Simulation summary

[r²SCAN] Zr5Sb3Se (space group P6_3/mcm): interband ε_2 at 0.5 eV = 60, interband ε_2 at 0.75 eV = 40, interband ε_2 at 1 eV = 35, interband ε_2 at 1.25 eV = 38, interband ε_2 at 1.5 eV = 29, interband ε_2 at 2 eV = 14
[r²SCAN] V2Nb2C3 (space group C2/m): interband ε_2 at 0.5 eV = 57, interband ε_2 at 0.75 eV = 35, interband ε_2 at 1 eV = 28, interband ε_2 at 1.25 eV = 25, interband ε_2 at 1.5 eV = 24, interband ε_2 at 2 eV = 23